Computed values

## amorphous Al2O3 with 7.2 OH/nm², reaction SiMe2Cl2 → SiMe2Cl* + Cl* (SiMe2Cl2 = dichlorodimethylsilane), slab cell with a surface area of 1.11 nm²
ωB97M-V//r²SCAN+rVV10 results
remark: not checked against measurements; a product has no bond to the surface, and might desorb; one patch of a glass that a learned potential made; the slab has a lower form
reaction energy from the separated reactants to the adsorbed products, with the surface annealed: -1.40 eV

## bare hexagonal La2O3(0001), reaction Hf(NMe2)4 → Hf(NMe2)3* + NMe2* (dissociative adsorption), 1.20 nm² cell
r²SCAN+rVV10 results
remark: the saddle may be that of another motion
ZPE correction to the activation barrier, relative to the adsorbed state: 0.00 eV
zero-point vibrational energy (ZPVE) correction to the TS energy, relative to the separated reactants: 0.00 eV

## Σ = 3 [1-10] (22-1)//(001) asymmetrical tilt boundary in NaCl-type TaC
RPBE results
remark: not checked against measurements
grain boundary formation energy: 1.862 J/m²

## wurtzite Ga0.75Sc0.25N with charge-compensating vacancies on 2.08% of cation sites and 2.08% of N sites, stress-free, single Ga35Sc12N47 special quasirandom structure, collective polarization reversal through the hexagonal-BN-like intermediate
DFT-LDA results
remark: the same calculation in r2SCAN+rVV10 missed its lab check; real films switch at far lower fields
intrinsic coercive field from the maximum slope of the switching path, forward: 25.7 MV/cm
intrinsic coercive field from the maximum slope of the switching path, backward: 23.3 MV/cm

## a shorted capacitor of polar (Pca21) Hf0.5Zr0.5O2 (001) between TaN(110) electrodes, 8 cation planes thick, ordered alloy, rock-salt TaN strained to fit the film, abrupt single-domain model, polarization counted from cubic fluorite, at the interface that the polarization points away from
r²SCAN+rVV10 results
remark: not checked against measurements; the film reconstructed here
out-of-plane separation Δz between the film's outermost cations and the electrode's terminating plane: 2.49 Å
buckling Δz of the first electrode plane: 0.64 Å
QTAIM charge per unit area on the closer half of the electrode: 2.21 e/nm²
average Bader charge of the film's outermost O atoms: -1.33 e
maximum protrusion of film oxygen beyond the film's outermost cations: 1.31 Å

## bare monoclinic HfO2(-111), ordered monolayer of the thiol C10H5F17S (R-SH → RS* + H*, R = 1H,1H,2H,2H-perfluorodecyl, H* on a surface anion), 3.44 molecules per nm², 3 per cell
r²SCAN+rVV10 on rev-vdW-DF2 geometries results
remark: this kind of calculation missed its lab check; such changes were mostly too negative; protons moved, so the layer isn't quite the equation's product
ΔWF upon coating (vacuum-level offset, band bending not included): 0.10 eV

## bare WC(0001), ending in W, aniline adsorbed, 0.88 nm² supercell, gas pressure 10 Pa
transition-state theory on r²SCAN+rVV10 results
remark: not checked against measurements
log10 of the fractional coverage of physisorbed or chemisorbed intact molecules in equilibrium with the gas at 250 °C, not counting reactions: 0.0

## [Fe(H2O)6]3+ + C5H7O2- = [Fe(C5H7O2)(H2O)4]2+ + 2 H2O (aqueous), ligand, in any protonation state: acetylacetonate
r²SCAN-D4/SMD//B3LYP-D4 with 12 explicit outer waters results
remark: the same calculation in ωB97M-V/SMD missed its lab check; the method's mean absolute error on like measurements is 1.9 log units
log K for binding at 25 °C: 15.2

## GaN, N_i-N_i pair, charge +1, spin 1/2, about C1 symmetry, nucleus: Ga with 4 N at 1.93 to 1.95 Å, 2.85 Å from the atom with the most spin
HSE results
remark: the isotropic part lacks core polarization
principal value of A(⁶⁹Ga) closest to zero: 76.5 MHz
⁶⁹Ga principal hyperfine coupling constant (second largest in magnitude): 77.2 MHz
⁶⁹Ga A-tensor eigenvalue of largest magnitude: 96.8 MHz

## gaseous Mo(C4H6)⁻, sextet, anion of: (butadiene)molybdenum
ωB97X-D3(BJ) results
remark: a ground state's spin is unsure
E_ZPE: 2.299 eV

## Sc-doped monoclinic Hf0.5Zr0.5O2 (P21/c) with 6.25% of cation sites doped, charge-compensating O vacancies on 1.56% of O sites and uncompensated O vacancies on a further 3.12%, fully relaxed, single Hf15Zr15Sc2O61 SQS
r²SCAN+rVV10 results
remark: not checked against measurements
energy above the polar orthorhombic phase (Pca2_1): -25.3 meV per formula unit

## ZnO, P_i
r²SCAN with HSE06 band edges results
remark: a lower state may be missing; the host's gap may be too narrow
ε(1+/0) − E_v: 2.29 eV
E_c − ε(1+/0): 0.26 eV

## amorphous TiO2 with 4.1 OH/nm², reaction Ru(cymene)(chd) → Ru(cymene)* + chd (Ru(cymene)(chd) = (1,3-cyclohexadiene)(p-cymene)ruthenium), slab cell with a surface area of 1.46 nm²
r²SCAN+rVV10 results
remark: this method missed its lab check on barriers; a higher saddle may lie on the way; a lower path may exist; a spin crossing wasn't calculated; one patch of a glass that a learned potential made; the saddle covers only part of the step
energy barrier with respect to the adsorbed state: 1.68 eV
transition-state energy relative to the separated reactants: 0.39 eV

## In adatom on a free-standing 1H-TaS2 monolayer with a V_S2 column vacancy (top and bottom S of the same column missing)
r²SCAN+rVV10 on rev-vdW-DF2 geometries results
remark: not checked against measurements; assumes that the spin changes freely; noisy, as this method makes the sheet falsely magnetic
through-plane migration barrier across the sheet from the landing site: 2.24 eV

## vacancy-compensated Pb-doped Pca2₁ HfO2, Pb on 3.12% of cation sites and vacancies on 1.56% of O sites, fully relaxed, single Hf31PbO63 SQS
DFT-LDA results
remark: not checked against measurements
VRH bulk modulus: 221 GPa
polycrystalline shear modulus in the Hill approximation: 113 GPa

## gas-phase ligand-exchange intermediate (reactants HfCl4 + Al(CH3)3, products Hf(CH3)Cl3 + Al(CH3)2Cl), singlet, with both the reactant and the product bonds
r²SCAN-D4//ωB97X-D3(BJ) results
remark: not checked against measurements
relative enthalpy at 298 K (vs. separated reactants): -71.4 kJ mol⁻¹

## N on O's site with added H near the interface of amorphous Al2O3 on amorphous InGaZn4O7, 6.4 Å into the amorphous InGaZn4O7 from interface 1
r²SCAN results
remark: one site in one model; includes a wider rearrangement of the stack; not checked against measurements
binding energy (positive if bound) relative to interstitial H 6.9 Å into the amorphous InGaZn4O7, Fermi level at the VBM of amorphous InGaZn4O7: -0.53 eV
binding energy versus interstitial H 6.9 Å into amorphous InGaZn4O7, positive if bound, E_F at the center of the a-InGaZn4O7 band gap: 0.28 eV
binding energy (positive if bound) relative to interstitial H 6.9 Å into the amorphous InGaZn4O7, Fermi level at the CBM of amorphous InGaZn4O7: 0.28 eV

## gas-phase negative ion formation via e⁻ + WOF → WO + F⁻
CCSD(T)//ωB97X-D3(BJ) results
remark: not checked against measurements; a ground state's spin is unsure
thermodynamic threshold energy at 0 K: 2.39 eV

## gas-phase ligand-exchange intermediate (reactants Ir(CH2CHCH2)(CO)3 + AlH3, products IrH(CO)3 + AlH2(CH2CHCH2)), singlet, not on the pathway, new bonds present alongside those to be cleaved
PBE0-D3(BJ)//ωB97X-D3(BJ) results
remark: not checked against measurements
relative enthalpy at 298 K (vs. separated reactants): -104.1 kJ mol⁻¹

## GaP, V_Ga, charge -2, spin 1/2, about C3v symmetry, nucleus: Ga with 4 P at 2.36 to 2.37 Å, 4.5 Å from the atom with the most spin, mean of 3 alike
HSE results
remark: the isotropic part lacks core polarization
principal value of A(⁶⁹Ga) closest to zero: -9.09 MHz
⁶⁹Ga principal hyperfine coupling constant (second largest in magnitude): -9.43 MHz
⁶⁹Ga A-tensor eigenvalue of largest magnitude: -10.1 MHz

## the reaction Al(Cp)* → Al* + (Cp)* on Al-terminated Al3Ta(110)
harmonic transition-state theory on rev-vdW-DF2 results
remark: this method missed its lab check on barriers
log10 of the forward rate coefficient in s⁻¹ at 200 °C: 9.1
log10 of the forward rate coefficient in s⁻¹ at 300 °C: 9.8
log10 of the forward rate coefficient in s⁻¹ at 400 °C: 10.3
log10 of the backward rate constant in site⁻¹ s⁻¹ at 300 °C and unit coverages: 8.2
log10 of the reaction probability per gas-surface collision at 300 °C: 0.0

## isolated Ru atom dissolved in a-SiO2 (OH:Si = 1:6), charge state q = +1, electron chemical potential at midgap, average over the cells' most stable sites
r²SCAN results
remark: not checked against measurements; the glass is a bond-switching model
formation energy in the Ru-rich limit (bulk Ru reference): 4.05 eV
insertion energy relative to an isolated Ru atom: -2.22 eV

## amorphous form of InGaZnO4, Zn atom (bonded to 4 O; 3.31 Å from the defect) at an O vacancy (charge 0; the missing O was bonded to 2 Ga and 1 Zn; nearest metals In at 2.1 Å, Zn at 2.1 Å, Ga at 2.2 Å, Ga at 2.9 Å and In at 3.2 Å)
LAK on r²SCAN geometries results
remark: such values missed their lab check; a learned potential made the glass
C_Q (e²qQ/h) of ⁶⁷Zn: 24.2 MHz

## bare Cu(111) surface, reaction Zr(NMe2)4 → Zr(NMe2)3* + NMe2* (Zr(NMe2)4 = tetrakis(dimethylamido)zirconium) at a full inhibitor layer of acetylacetone (enol) (bound by Hacac → C5H7O2* + ½ H2; 2.7 per nm²), 1.48 nm² supercell, gas pressure 10 Pa
transition-state theory on r²SCAN+rVV10 results
remark: not checked against measurements; a higher saddle may lie on the way; from a constrained structure, not a true saddle; the inhibitors move aside, over an unknown barrier; with estimated vibrations
log10 of the pre-exponential factor for the reaction from the adsorbed state in s⁻¹ at 250 °C: 9.2
lg(k/s⁻¹) for the reaction starting from the adsorbed state, 250 °C: -0.8